Computed values

Formula & Symmetry & Method & Atomic volume [A^3/atom] \\
\hline
Ti2Ni2GaP & R3m & DFT-r2SCAN & 14.3 \\